Calculated properties

According to r2SCAN, AuCd-type PtMo (remark: not checked against measurements) has a squared Drude plasma frequency (ħω_p)² along a of 28.7 eV², a squared Drude plasma frequency (ħω_p)² along b of 40.9 eV² and a (ħω_p,c)² of 12.8 eV².
At the rev-vdW-DF2 level, hydrogen transfer from adsorbed CH$_{3}$CHCH$_{2}$ to the N-terminated ε-TaN(10$\bar{1}$1) surface to form adsorbed CH$_{3}$CHCH (remark: not checked against measurements) shows a reaction energy at infinite separation of the adsorbed species of -0.53 eV.
According to DD-PBE0, O at an interstitial site in amorphous Ga-Zn oxide (Ga:Zn = 1:2 at. ratio) (peroxide site, bond lengths at q = 0: O(1)–Ga 1.90 Å, O(1)–Zn 2.08 Å, O(2)–Zn 1.92 and 1.98 Å) (remark: a learned potential made the glass; not checked against measurements, and a related check on crystals missed; a single hole may be bound too weakly; one site in one model; a lower form of another sort isn't counted) has a (0/-1) defect level below the bottom of the conduction band of 0.97 eV, a (-1/-2) defect level below the bottom of the conduction band of 2.14 eV, a (0/-1) defect level above the top of the valence band of 2.81 eV and a (-1/-2) defect level above the top of the valence band of 1.64 eV.
At the HSE06 on r²SCAN+rVV10 geometries level, wurtzite Al0.67Sc0.33N with Y on 8.33% of the cation sites ((0001) film at -3% biaxial strain, one quasi-random Al28Sc16Y4N48 cell, uniform polarization reversal through the layered hexagonal structure) shows a calculated E$_{g}$ (at the transition state) of 2.09 eV.
According to RPBE ΔSCF on r²SCAN+rVV10 geometries, a Cl atom (bonded to Mo, and to Ir of the surface; Cl-Mo 2.42 Å, Cl-surface Ir 2.44 Å) of intact adsorbed MoO2Cl2 on uncovered (111) face of iridium (coverage 0.98 × 10¹⁴ cm⁻²) (remark: its lab check passed, but had no case like this; partly dissociated, with a bond stretched by over 18%; at best metastable, as a reacted form is lower) has a Cl 2p3/2 binding energy (referenced to the Fermi level, calibrated to one measured line) of 198.54 eV.
At the r²SCAN+rVV10 level, one Pd atom on free-standing monolayer 1H-MoS2 with Nb in place of one Mo (remark: not checked against measurements) shows a barrier to cross the sheet from its landing position of 5.13 eV.
According to r²SCAN ΔSCF on r²SCAN+rVV10 geometries, a C atom (in C4H10AlO; bonded to H, O and 2 C) of the adsorbed product of the step Si-H* + AlMe2(OiPr) → Si-AlMe(OiPr)* + CH4 on H-covered Si(100)-p(2×1) with all dimers doubly occupied (one H per dimer Si) (coverage 0.85 × 10¹⁴ cm⁻²) (remark: its lab check passed, but had no case like this; the product may have lower forms) has an E$_{B}$(C 1s) (adsorbate-free surface E$_{vac}$ = 0, calibrated to one experimental line) of 290.87 eV.
At the RPBE level, the Σ3 (112) symmetric tilt grain boundary about the [1$\bar{1}$0] axis in CsCl-type RuAl, with Mg substituting for Ru (with 1.15 solute atoms per square nanometre) (remark: not checked against measurements) shows a ΔE$_{seg}$, most stable site, referenced to the like site in bulk RuAl (negative for binding) of -0.43 eV.
According to ωB97M-V//ωB97X-D3(BJ), the gas-phase dissociative electron attachment e⁻ + GeMe2(iPr) → GeMe(iPr) + CH3⁻ (remark: not checked against measurements) has a thermochemical threshold at 0 K of 2.01 eV.
According to rev-vdW-DF2, an antiparallel two-layer stack with the lower InSe layer on AbbA sites and the upper CdBr$_{2}$ layer on CbA sites (anion positions in capital letters, lowest plane first, strained to remove the lattice mismatch) (remark: not checked against measurements; sensitive to the choice of valence shells) has a stacking energy relative to AbbA BaC of -3.48 meV per unit cell and an interlayer spacing d (between the facing atomic planes) of 3.077 angstrom.
According to ωB97M-V//ωB97X-D3(BJ), the electron-induced dipolar dissociation of gaseous SiBr$_{2}$I$_{2}$ into Br⁻ and SiBrI$_{2}$⁺ (remark: not checked against measurements) has a thermochemical threshold at 0 K of 7.70 eV.
At the G0W0 from r²SCAN + r²SCAN relaxation energies level, the point defect $\mathrm{Sb_{Hf}}$ in ordered Hf$_{0.5}$Zr$_{0.5}$O$_{2}$ [Cmmm, No. 65] (remark: the host's gap may be too narrow; not converged with the cell's size; not checked against measurements) shows a (+1/-1) defect level above the top of the valence band of 3.54 eV.
According to HSE06 on r²SCAN geometries, a Zn atom (bonded to 4 O; 2.75 Å from the defect) at an O vacancy (charge +2; the missing O was bonded to 1 In, 1 Ga and 2 Zn; nearest metals Zn at 2.4 Å, In at 2.5 Å, Zn at 2.7 Å, Zn at 2.9 Å and Ga at 3.0 Å) in amorphous In-Ga-Zn oxide (In:Ga:Zn = 1:1:2) (remark: such values missed their lab check; a learned potential made the glass; includes a lasting rearrangement of the glass) has a ⁶⁷Zn NQCC (C_Q) of 36.0 MHz.
At the PBEsol ΔSCF on r²SCAN+rVV10 geometries level, a surface Ru atom (bonded to O and 9 Ru, and to C of the adsorbate; 1.1 Å below the adsorbate-free surface's top heavy atom) beside intact adsorbed COS on (0001) face of ruthenium with 25% of its hcp hollows filled by oxygen in a 2×2 superstructure (coverage 0.99 × 10¹⁴ cm⁻²) (remark: its lab check passed, but had no case like this; partly dissociated, with a bond stretched by over 18%; at best metastable, as a reacted form is lower) shows a Ru 3d5/2 binding energy (referenced to the Fermi level, calibrated to one measured line) of 280.05 eV and a binding energy offset of the ruthenium 3d5/2 photoemission peak from the substrate's own peak of 0.06 eV.
According to PBE0-D3(BJ)//ωB97X-D3(BJ), the gas-phase dissociative electron attachment e⁻ + Ti(NH2)(NMe2) → Ti(NH2) + NMe2⁻ (remark: not checked against measurements; a structure keeps a stray imaginary mode) has a thermochemical threshold at 0 K of 3.04 eV.
According to ωB97M-V/SMD//B3LYP-D4 with 12 explicit outer waters, aqueous [Ru(CH3N5)2(OH)2(H2O)2]⁺ (octahedral, doublet, ligand bound by 2 ring N, protonated at ring N ×2; ligand, in any protonation state: 5-aminotetrazolate) has a net IAO charge on the outer-sphere waters of 0.17 e.